Calculations on cubic ordered PbTe0.25Se0.75 [Pm-3m, cubic] with GFN1-xTB (tight binding) yield a bulk modulus B0 of 98 GPa.
With PBE, we obtain for cubic perovskite BaSnO3 a bulk modulus B0 of 134 GPa. Experimentally, BaSnO3 (Pm-3m) has a bulk modulus of 146 GPa (cubic, ceramic).
Calculations on monoclinic FeCo2Ni2 [C2/m, monoclinic] with MACE-MPA-0 (machine-learned potential) yield a bulk modulus B0 of 187 GPa.
With PET-OMAD-S (machine-learned potential), we obtain for orthorhombic NbTi3C4 [Pmmm, orthorhombic] a bulk modulus B0 of 249 GPa.